GaN, tin-fluorine pair (Sn_Ga–F_i), charge +1, spin 1/2, about C1 symmetry, nucleus: Ga with 4 N at 1.94 to 1.95 Å, 1.95 Å from the atom with the most spin / DD-PBE0 on HSE06 geometries (remark: the isotropic part lacks core polarization) / isotropic hf interaction constant a of ⁶⁹Ga: -72.3 MHz / anisotropic part (A∥ − a_iso)/2 of the ⁶⁹Ga hyperfine interaction: -1.78 MHz
beta-Ga2O3 (space group #12), lithium on the gallium site, charge +1, spin 3/2, on the Ga site with 4 O at a mean 1.84 Å, about Cs symmetry, nucleus: Ga with 6 O at 1.93 to 2.06 Å, 2.03 Å from the atom with the most spin, mean of 2 alike / HSE06 (remark: the ground state is unsure; the isotropic part lacks core polarization) / isotropic hf interaction constant a of ⁶⁹Ga: -21.2 MHz / anisotropic part (A∥ − a_iso)/2 of the ⁶⁹Ga hyperfine interaction: -0.24 MHz